First-principles data

Sc4Rh2NiGa(10-10) surface in R-3m, 5.2 Å thick layer
functional: PBEsol
work function φ: 3.43 eV

Ag2SiAs2(110) surface in I-42d, 7.2 Å thick layer
functional: LDA
conduction band minimum below the vacuum level: 4.24 eV